Calculations on Pd3Ni5Si8 in Cm with r²SCAN+rVV10 yield a DOS within ~0.4 eV of EF of 0.278 states/eV per atom. Calculations on CrPdOSe in Pm (+0.8% uniaxial strain parallel to [001]) with LDA yield a DOS within ~0.4 eV of EF of 0.654 states/eV per atom, a largest local spin magnetic moment μ_spin of 1.707 μ_B, an energy relative to the unstrained structure of 0.499 meV/atom and a stress along the uniaxial loading direction (positive for tension) of 1.656 GPa. Calculations on HfVS4 in P-3m1 with PBE yield a DOS within ~0.4 eV of EF of 0.393 states/eV per atom, a spin polarization P close to the Fermi level of 74.26 % and a largest local spin magnetic moment μ_spin of 1.130 μ_B. Calculations on PdFe2CoNi8 in P4/mmm with revPBE yield a DOS within ~0.4 eV of EF of 1.004 states/eV per atom, a spin polarization P close to the Fermi level of -64.89 % and a largest local spin magnetic moment μ_spin of 2.861 μ_B. Calculations on Al4HfZrC5 in R3m ((0001) biaxial strain, ε = -1%) with PBEsol yield a DOS within ~0.4 eV of EF of 0.168 states/eV per atom, an energy relative to the unstrained structure of 3.640 meV/atom and a mean in-plane stress (negative in compression) of -4.996 GPa. With PBEsol, we obtain for Ti2NbN3 in Pmmn a DOS within ~0.4 eV of EF of 0.428 states/eV per atom and an energy relative to the ordered Pmmm structure of -3.561 meV/atom. With PBE+D3, we obtain for Mg10TlGa in C2 (-4.5% biaxial strain in the (001) plane, other dimensions held) a DOS within ~0.4 eV of EF of 0.371 states/eV per atom. Calculations on InBiGaAlSb4 in Aem2 with LDA yield a DOS within ~0.4 eV of EF of 0.271 states/eV per atom. Calculations on TaSi2CGe2 in P3m1 (-4.5% (0001) biaxial strain, out-of-plane dimension fixed) with PBE yield a DOS within ~0.4 eV of EF of 0.364 states/eV per atom, an energy relative to the unstrained structure of 51.29 meV/atom and a mean in-plane stress (negative in compression) of -10.66 GPa. With PBE, we obtain for PbSi5C3Ge3 in P3m1 a DOS within ~0.4 eV of EF of 0.112 states/eV per atom. Calculations on Mo3ReS8 in Pmm2 (-4.5% (010) biaxial strain, out-of-plane dimension fixed) with PBE+D3(BJ) (remark: doubtful: the average over energy may be far from the value at the Fermi level itself, and can even change the other way) yield a DOS within ~0.4 eV of EF of 0.217 states/eV per atom. With AM05, we obtain for HfTi5C3N3 in Cm (+3.6% biaxial strain in the (100) plane, other dimensions held) a DOS within ~0.4 eV of EF of 0.339 states/eV per atom. With GFN1-xTB (tight binding), we obtain for TaW3S7Se in P3m1 a DOS within ~0.4 eV of EF of 0.253 states/eV per atom, a G_VRH of 29.37 GPa, a Young's modulus E in the Hill approximation of 76.04 GPa, a stiffness matrix element C11 of 187.8 GPa, a stiffness matrix element C12 of 39.88 GPa and a stiffness matrix element C13 of 13.94 GPa. With PBE+D3, we obtain for Au2CuIn3Sn6 in P3m1 a DOS within ~0.4 eV of EF of 0.445 states/eV per atom. Calculations on Ta2Al in P4_2/mnm (keeping the V2Al lattice) with PBE yield a DOS within ~0.4 eV of EF of 0.548 states/eV per atom. Calculations on Ti2Sn2S5Se3 in Pm (-2.4% uniaxial strain along [100], other dimensions held) with rev-vdW-DF2 yield a DOS within ~0.4 eV of EF of 0.295 states/eV per atom, an energy relative to the unstrained structure of 4.763 meV/atom and a stress along the uniaxial loading direction (positive for tension) of -2.734 GPa.